Hf(OEt)4 adsorbed on Si(100)-(2×1), with one OH and one H on each dimer, and every OH on the same side of the row, not dissociated, surface concentration 0.42E14 cm-2; ωB97M-V//r2SCAN+rVV10 (remark: not checked against measurements; partly dissociated, with a bond stretched by over 18%; counts from the monomer, though the vapour can be largely dimers; a bond of the surface opens); binding energy to the surface (negative if bound) -1.71 eV
atomic O adsorbed on TiN(111), with a full layer of F in the places of the next N, coverage 1.08 per nm²; vdW-DF2 (remark: not checked against measurements; an idealized termination; a bond of the surface opens); binding energy to the surface (negative if bound) -5.78 eV; adsorption energy E$_{ads}$, with ½ E(O$_2$) as the adsorbate reference -3.08 eV
hexafluoroacetylacetone (enol) adsorbed on hydroxylated monoclinic HfO2(-111), with 2.3 terminal OH and 2.3 bridging OH per nm², coverage 0.76 per nm², intact; HSE06-D3//r2SCAN+rVV10 (remark: not checked against measurements; at best metastable, as a reacted form is lower in r2SCAN+rVV10; a bond of the surface opens); binding energy to the surface (negative if bound) -1.69 eV
atomic H adsorbed on dried amorphous SiO2, with strained, exposed Si and 1.4 free OH per nm², surface coverage 0.69 /nm²; r2SCAN+rVV10 (remark: this method missed its lab check; one small patch, and a learned potential made the glass; the surface is metastable, as it has a lower form; a bond of the surface opens); binding energy to the surface (negative if bound) -1.53 eV; adsorption energy E$_{ads}$, with ½ E(H$_2$) as the adsorbate reference 0.81 eV